Relaxed structures from a DFT study of the gas-phase ligand exchange ScBr3 + SiF4 → ScBr2F + SiBrF3

They can include metastable forms and fragments. Learned potentials proposed many of the starting structures.

The reactants' complex (3 Br, 4 F, 1 Sc and 1 Si atoms, singlet), relaxed in ωB97X-D3(BJ):
9
pbc="F F F"
Sc -0.093 0.904 1.618
Br -2.408 1.287 2.198
Br 0.805 -1.331 1.978
Br 1.453 2.761 1.693
F -0.227 0.494 -0.547
Si 0.064 -0.773 -1.509
F -0.844 -1.949 -1.051
F -0.333 -0.295 -2.94
F 1.583 -1.097 -1.44
